| compound | symmetry | functional | average volume per atom [Å^3/atom] |
|---|---|---|---|
| AgInAt4 | I-4, #82 | PET-MAD-S 1.6 (machine-learned potential) | 42.5 |
| Na2MnSnI6 | R3 | LDA | 34.0 |
| Cd3PBr2Cl | Pm, #6 | GGA-PBEsol | 32.1 |
| Cu2GaBTe3Se | P1, #1 | PET-MAD-S 1.6 (machine-learned potential) | 23.1 |
| BeZn3Te4 | P-43m, #215 | PBEsol+D3(BJ) | 25.4 |
| CsKNaLuF6 | I-4, #82 | SG4 | 17.5 |
| In2PSb | R3m | GGA-PBEsol | 29.8 |
| La2YC3O9F3 | Amm2, #38 | r²SCAN | 11.9 |